Calculated properties

In3BN4 (space group Cm) | PET-MAD-S 1.6 (machine-learned potential) | formation energy from the elements: -0.01 eV atom⁻¹
Ru11Mo (space group #25), +3% uniaxial strain along [100] | PBE | average DOS within approximately ±0.4 eV of the Fermi level: 0.881 states/eV per atom | total energy per atom referenced to zero strain: 15.74 meV per atom | longitudinal stress in uniaxial tension (+) or compression (−): 11.80 GPa